Computed values

Compound & Case & Functional & Remark & Isotropic HFCC of ²⁹Si [MHz] & b(²⁹Si) (A∥ = a + 2b) [MHz] \\
\hline
c-Si & vacancy–selenium complex (V_Si–Se_Si), charge +1, spin 1/2, about Cs symmetry, nucleus: Si with 4 Si at 2.35 to 2.36 Å, 3.83 Å from the atom with the most spin, mean of 2 alike & r2SCAN on HSE06 geometries & the isotropic part lacks core polarization & -30.0 & -4.92 \\